First-principles data

Crystal & System & Functional & Surface energy [J m-2] \\
\hline
nine-layer rhombohedral RuBaO$_3$ & (20-25) surface plane & DFT (r2SCAN) & 0.99 \\